Computed values

With MACE-MPA-0 (machine-learned potential), we obtain for InZnY2 (P4/mmm, #123) (uniaxial strain ∥ [001]: +2.4%) a volume of 25.0 Å³ per atom.

With DFT (PBEsol), we obtain for Mg2Zn2Se3Te (R3m) a volume of 25.6 Å³ per atom.

Calculations on SrGeF6 (Fm-3m) with WC yield a volume of 18.7 Å³ per atom.

Calculations on InMoTaC (P-6m2, #187) with r2SCAN+SOC yield a volume of 15.1 Å³ per atom.